With r²SCAN, we obtain for Co6Nb5Ta2 (#166) a formation energy from the elements of -0.10 eV per atom. Calculations on Zr4SiN2 (#63) with PBEsol yield a formation energy from the elements of -1.43 eV per atom. Calculations on ordered InAs0.25P0.75 (#215) with r²SCAN+rVV10 yield a mass density of 4.98 g cm⁻³, a formation energy ΔEcp relative to the most competing phases of 4 meV/atom and a cohesive energy of the solid of 3.39 eV per atom. Calculations on Hf32C16O (#166) (spin-paired calculation) with r²SCAN yield a formation energy from the elements of -0.85 eV per atom. With r²SCAN, we obtain for a neutral vacant Fe site (VFe) in Pt5Fe (#65) (Fe-rich) a defect formation enthalpy ΔHf of 1.79 eV. Calculations on LaPd2GaSi (P4/nmm) with r²SCAN yield a K0 of 119 GPa. Calculations on L10 CoPt (P4/mmm) with r²SCAN+rVV10 yield a shear modulus G of 106 GPa and an elastic modulus (E) of 278 GPa. Experiment gives CoPt (phase not stated) a Young's modulus of 196.13 GPa (tempered after quenching, partly ordered). With r²SCAN, we obtain for the (010) face of In2PtCa (#63) a surface energy of 0.82 J/m².